Calculated properties

crystal, system, functional, remark, result
Si(100)(2×1) with two H atoms per dimer (one on each Si), "etch step (*Si)2(*SiH)SiH + HCl(g) → (*Si)2SiHCl + *SiH2 (HCl breaking the Si-Si dimer bond; doped with P; P in place of a subsurface Si, two bonds from the site), in-plane cell area of 1.18 nm²", r2SCAN+rVV10, "a state is metallic, and so sensitive to the k-mesh; for very heavy doping, and the dopant's effect is uncertain by about 0.1 eV", length of the new Si-Cl bond in the product 2.07 Å; length of the new Si-H bond in the product 1.48 Å
(101)-oriented α-cristobalite SiO₂ with surface Si–H species at an areal density of 4.9 nm⁻², "reaction Si-H* + HfCl4 → Si-Cl* + HfHCl3, supercell area of 1.63 nm²", r2SCAN+rVV10, -, length of the new Si-Cl bond in the product 2.03 Å